According to PBEsol+D3, Cu substituting for Sn in 4H-SnS2 (space group P63mc) (1 in 8) (remark: doubtful: the moment doesn't fit the electron count, so bands are partly filled on this k-mesh) has a total magnetization of the cell of 0.811 Bohr magnetons and a max. atomic spin moment m_s of 0.173 Bohr magnetons.

According to MS0, a neutral H-site vacancy in Fr2PdH6 (space group Fm-3m, No. 225) (36 atoms/cell) has a total magnetization of the cell of 0.998 Bohr magnetons.